First-principles data

monoclinic Sr₂WTiO₆ (strontium tungsten titanium oxide) (C2/m, no. 12) was studied in HSE06 (remark: without LO-TO splitting), where its highest Γ-point phonon frequency equals 787 cm^-1. monoclinic C₁₄H₈S₆ (P2₁/c, no. 14) was studied in PET-OMat-S+D3(BJ) (machine-learned potential) (remark: without LO-TO splitting), where its highest Γ-point phonon frequency equals 3177 cm^-1. cubic Ca₂ScBiO₆ (calcium scandium bismuth oxide) (Fm3̄m, no. 225) was studied in PBEsol (remark: without LO-TO splitting), where its highest Γ-point phonon frequency equals 807 cm^-1. hexagonal intermetallic InNi₅ (P6̄2m, no. 189) was studied in MACE-MPA-0 (machine-learned potential) (remark: without LO-TO splitting), where its highest Γ-point phonon frequency equals 251 cm^-1. orthorhombic LiTlO (lithium thallium oxide) (Pmmn, no. 59) was studied in MACE-MPA-0 (machine-learned potential) (remark: doubtful: it relaxed to a cell whose proportions differ from the given one's by over 8%; without LO-TO splitting), where its highest Γ-point phonon frequency equals 523 cm^-1. Within PET-OMat-S+D3(BJ) (machine-learned potential), Ba2Cu4Sn2SeS5Te2 (P1) (remark: without LO-TO splitting) is found to have a highest Γ-point phonon frequency of 329 cm^-1. Within SevenNet-0 (machine-learned potential), PtAuO2 (P2/m) (remark: without LO-TO splitting) is found to have a highest Γ-point phonon frequency of 603 cm^-1. hexagonal ScLiO₂ (scandium lithium oxide) (P6₃/mmc, no. 194) was studied in MACE-MPA-0 (machine-learned potential) (remark: without LO-TO splitting), where its highest Γ-point phonon frequency equals 893 cm^-1. Within HSE06, tetragonal intermetallic YAu₂Al₂ (I4/mmm, no. 139) (remark: without LO-TO splitting) is found to have a highest Γ-point phonon frequency of 310 cm^-1. Within MACE-MPA-0 (machine-learned potential), tetragonal Zn₃N₂ (zinc nitride) (I4/mmm, no. 139) (remark: without LO-TO splitting) is found to have a highest Γ-point phonon frequency of 626 cm^-1. Within PBEsol, monoclinic intermetallic Hf₄Zn₂Sn₅ (P2/m, no. 10) (remark: without LO-TO splitting) is found to have a highest Γ-point phonon frequency of 208 cm^-1. Within rigid-ion Morse (force field), cubic Sc₂Ti₂O₇ (scandium titanium oxide) (Fd3̄m, no. 227) (remark: without LO-TO splitting) is found to have a highest Γ-point phonon frequency of 897 cm^-1. Within PET-OMat-S (machine-learned potential), Ti2MnFeIr2Al2 (P-4m2) (remark: without LO-TO splitting) is found to have a highest Γ-point phonon frequency of 377 cm^-1. Within PBEsol, monoclinic Hg₂TlAlCl₄ (mercury thallium aluminum chloride) (Cm, no. 8) (remark: without LO-TO splitting) is found to have a highest Γ-point phonon frequency of 490 cm^-1. Within HSE12s, orthorhombic Cu₂Au₃Sb (copper gold antimonide) (Cmmm, no. 65) (remark: without LO-TO splitting) is found to have a highest Γ-point phonon frequency of 142 cm^-1. tetragonal AgFe₂SbTe₄ (I4̄2m, no. 121) was studied in PBEsol (remark: not the ground state; without LO-TO splitting), where its highest Γ-point phonon frequency equals 223 cm^-1. tetragonal AgIn₂PSe₂ (I4̄m2, no. 119) was studied in PET-OMat-S (machine-learned potential) (remark: without LO-TO splitting), where its highest Γ-point phonon frequency equals 294 cm^-1. Within EAM (force field), Ti8Co3Cu (C222) (remark: doubtful: it relaxed to a cell whose proportions differ from the given one's by over 8%; without LO-TO splitting) is found to have a highest Γ-point phonon frequency of 338 cm^-1. tetragonal intermetallic FeIr₄Cd₃ (P4/mmm, no. 123) was studied in MACE-MPA-0 (machine-learned potential) (remark: without LO-TO splitting), where its highest Γ-point phonon frequency equals 212 cm^-1. Within MACE-MPA-0 (machine-learned potential), tetragonal intermetallic V₃Co₂Pt (P4/mmm, no. 123) (remark: without LO-TO splitting) is found to have a highest Γ-point phonon frequency of 229 cm^-1. Within PBEsol, Ga3AsBi2 (P4/mmm) (remark: without LO-TO splitting) is found to have a highest Γ-point phonon frequency of 128 cm^-1. Within SevenNet-l3i5 (machine-learned potential), Fe4CoAl5 (P4/mmm) (remark: without LO-TO splitting) is found to have a highest Γ-point phonon frequency of 352 cm^-1. Within PET-OMat-S (machine-learned potential), trigonal intermetallic Au₃CuIn₂ (P3m1, no. 156) (remark: without LO-TO splitting) is found to have a highest Γ-point phonon frequency of 187 cm^-1. orthorhombic SrCuTe₂ (strontium copper telluride) (Cmcm, no. 63) was studied in MACE-MPA-0 (machine-learned potential) (remark: without LO-TO splitting), where its highest Γ-point phonon frequency equals 229 cm^-1. LaAlTiO5 (C2/c) was studied in MACE-MPA-0 (machine-learned potential) (remark: without LO-TO splitting), where its highest Γ-point phonon frequency equals 781 cm^-1. orthorhombic C₃H₂₀N₄S₁₀ (Fmm2, no. 42) was studied in rVV10 (remark: without LO-TO splitting), where its highest Γ-point phonon frequency equals 3082 cm^-1. Within PBEsol, tetragonal Y₂Cu₄Sb₅ (yttrium copper antimonide) (I4/mmm, no. 139) (remark: without LO-TO splitting) is found to have a highest Γ-point phonon frequency of 205 cm^-1. tetragonal intermetallic CoPtNiGa (P4/nmm, no. 129) was studied in HSE06 (remark: doubtful: it relaxed to a cell whose proportions differ from the given one's by over 8%; without LO-TO splitting), where its highest Γ-point phonon frequency equals 247 cm^-1. MgCu2TiTe4 (I-42m) was studied in WC (remark: without LO-TO splitting), where its highest Γ-point phonon frequency equals 295 cm^-1. Within EAM (force field), orthorhombic intermetallic WCoPt₆ (Fmmm, no. 69) (remark: without LO-TO splitting) is found to have a highest Γ-point phonon frequency of 207 cm^-1. Within PET-OMAD-S (machine-learned potential), orthorhombic In₆PSb₅ (Pmm2, no. 25) (remark: without LO-TO splitting) is found to have a highest Γ-point phonon frequency of 294 cm^-1. Within HSE06+D3(BJ), orthorhombic CH₄N₂O (P2₁2₁2, no. 18) (at 0.5 gigapascals) (remark: without LO-TO splitting) is found to have a highest Γ-point phonon frequency of 3645 cm^-1.